First-principles data

Q: What does GW (G0W0@r2SCAN) give for ordered Sn₀.₅Ge₀.₅Se₂ [P222₁] (periodic 2/2 multilayer)?
A: The strong-absorption onset (α = 10 μm⁻¹) is 3.091 eV, the R at 589 nm is 21.72 %, the refractive index at 589 nm is 2.745, the absorption index k at 589 nm is 0.000, the refractive index at 193 nm is 1.992 and the absorption index k at 193 nm is 1.885.